Computed values

formula  symmetry  functional  net magnetic moment [μB/atom]
orthorhombic Y2NiSiO6  Pnma  r2SCAN+U  0.00